DFT results

When the band of the C-H stretch of CH2 bonded to C and N (the higher in wavenumber of 2 such; 3 modes per cell) at the reacting site after the step N-H* + Hf(NEtMe)4 → N-Hf(NEtMe)3* + HNEtMe on Si(100)-(2×1) with 0.5 ML NH$_{2}$ and 0.5 ML H (one of each on every dimer, NH$_{2}$ all on one side of the row) (1.2 nm² surface cell) is calculated with GGA-PBEsol (remark: not checked against measurements; the product may have lower forms; rough, from few k-points), the integrated IR absorption intensity per cell, summed over both in-plane polarisations is 43 km/mol. We ran DD-PBE0 on HSE06 geometries on Sc on Si's site next to Ti on Si's site in 4H-SiC (P63mc) (4H polytype, charge 0, spin 1/2, on the quasi-cubic site of Si and the quasi-cubic site of Si, about C1 symmetry) and found that its integrated spin density summed over all C sites is 0.86 electrons, its integrated spin density summed over all Sc sites is 0.10 electrons, its integrated spin density summed over all Si sites is 0.04 electrons and its integrated spin density summed over all Ti sites is 0.00 electrons. When layered hexagonal (held flat) AlN with Si on 6.25% of the cation sites and compensating vacancies on 2.08% of the cation sites (clamped to the wurtzite phase's (0001) plane at +2% biaxial strain, one quasi-random Al44Si3N48 cell) is calculated with r²SCAN (remark: not checked against measurements), the a-axis length is 3.160 angstrom and the unit-cell parameter c is 4.316 angstrom. When a Si dangling bond (backed by two Si and one Ge) near the interface of HfO2/SiO2 on Si0.5Ge0.5(001) strained to Si (0.5 Å into the Si0.5Ge0.5 from interface 1, the upper (001) face of Si0.5Ge0.5 against SiO2, total charge 0, reaction: Si• + H2 → Si-H + H) is calculated with HISS (remark: one path at one site in one model; the bonds that change differ from those named; the same calculation in HSE06 missed its lab check), the asymptotic reaction energy (separated reactants to separated products) is 1.01 eV. We ran ωB97X-D3(BJ) on the gas-phase proton-transfer ligand exchange between Si(CH$_{3}$)$_{3}$(N(CH$_{3}$)$_{2}$) and PH$_{3}$ forming CH$_{3}$N(CH$_{3}$)Si(CH$_{3}$)$_{2}$PH$_{2}$ + CH$_{4}$ and found that its distance between the Si and C atoms of the reacting bond in the first reactant is 1.87 angstrom, its Si-C Mayer BO (reacting bond, reactant 1) is 1.13, its q$_{Hirshfeld}$(Si) in the first reactant is 0.41 e, its bond distance d(H–P) (reactant 2, reacting bond) is 1.42 angstrom and its Mayer bond index for the H-P bond that reacts in the second reactant is 0.98. When the aqueous cleavage of the Si-Si bond of Si(SiH3)F2-SiH3 (a cluster model of silicon) by water (6 further explicit waters, in pure water, associative path) is calculated with LC-ωPBE-D3(BJ)/SMD//B3LYP-D4 (remark: this method missed its lab check), the overall free-energy barrier ΔG‡ (25 °C, largest climb from the reactants or any earlier minimum) is 76.4 kJ mol⁻¹ and the log10 of the reaction rate per bond in 1/s from the Eyring equation for pure water at 25 °C is -0.6. When the reaction SiH2I2* → SiH2I* + I* on Si-terminated NiSi2(111) precovered with 8.7 Cl per nm² (1.15 nm² cell) is calculated with r²SCAN+rVV10//rev-vdW-DF2 (remark: the same calculation in rev-vdW-DF2 missed its lab check on clean surfaces' barriers; the barrier may be too high, as the path starts above the reactants' lowest state; the surface itself rearranges; the layer rearranges into a higher form than its reference, and a lower one may exist), the saddle-point energy with respect to the gaseous reactant is 2.32 eV. When RuOF$_{4}$(ads) → RuOF$_{3}$(ads) + F(ads) on Ru(0001) at an O precoverage of 9.8 nm⁻² (supercell area of 1.02 nm²) is calculated with harmonic transition-state theory on RPBE//rev-vdW-DF2 (remark: the barrier may be too high, as the path starts above the reactants' lowest state; the layer rearranges into a higher form than its reference, and a lower one may exist; the path may rise further; only an estimate, as no saddle converged; may be too fast, as any rise to the separated fragments isn't counted), the base-10 logarithm of the reaction probability per incident gas molecule at 300 °C, if not blocked by the layer is -11.7. We ran DD-r²SCAN on a Nb atom occupying a Hf lattice site neighboring H in an interstitial position (Nb$_{Hf}$–H$_{i}$) in monoclinic hafnium(IV) oxide (μ$_{tot}$(q = +1) = 1 μB, μ$_{tot}$(q = 0) = 0 μB, q = +1 in a metastable atomic configuration) (remark: a lower electronic state was found; one vibration describes it poorly; such values missed their lab check) and found that its Huang-Rhys parameter for charge state +1, from the relaxed geometry of charge state 0 is 32, its effective vibrational energy ħΩ of the charge +1 state along the +1/0 configuration coordinate is 94 meV, its Huang-Rhys parameter for charge state 0, from the relaxed geometry of charge state +1 is 32 and its effective vibrational energy ħΩ of the charge 0 state along the +1/0 configuration coordinate is 80 meV. When P21/c-Hf$_{0.5}$Zr$_{0.5}$O$_{2}$ (epitaxially strained to the (011) plane of the polar phase at +2% biaxial strain, in its own lowest-energy orientation, single Hf$_{16}$Zr$_{16}$O$_{64}$ SQS) is calculated with r²SCAN+rVV10, the mean O bond length is 2.128 angstrom. When a Ga atom (bonded to 3 O at 1.82 to 1.89 Å and 1 N at 1.91 Å; bonded to the added N; 4.1 Å into the amorphous InGaZnO4 from the interface) at an O vacancy with added N (charge -1; 2.2 Å into the amorphous InGaZnO4 from the interface) in a stack of bilayer model 2 of a-SiO$_{2}$ on top of a-InGaZnO$_{4}$ is calculated with PBEsol ΔSCF on HSE06 geometries (remark: atoms' shifts narrowly missed their lab check; one small model of the interface; includes a wider rearrangement of the stack), the Ga 2p binding energy shift with respect to the same atom without the defect is -0.41 eV, the initial-state Ga 2p binding energy shift relative to the same atom in the defect-free structure is -0.22 eV and the core-hole screening contribution to the Ga 2p shift with respect to the same atom in the absence of the defect is -0.19 eV. We ran TASK on r²SCAN geometries on wurtzite CdSe (P63mc) with Ga on 2.78% of the Cd sites (4.9×10²⁰ cm⁻³) (periodic array of neutral dopants, at the undoped r2SCAN+rVV10 lattice, no spin-orbit coupling) (remark: not checked against measurements) and found that its free-electron density normalized to the dopant density (n/N$_{dop}$) is 1.